DFT results

[DFT-PBEsol] cubic Cu (Fm-3m), Al impurity on the (111) surface, Al substituting for an edge Cu atom of the close-packed B-type step (triangular microfacet) on unreconstructed vicinal (332), terrace width 11.7 Å, one Al per 7.6 Å of step: z − z(unrelaxed step edge) = -0.07 Å, lateral distance from the unrelaxed step edge (positive towards the lower terrace) = -0.06 Å, nearest Al–Cu separation = 2.51 Å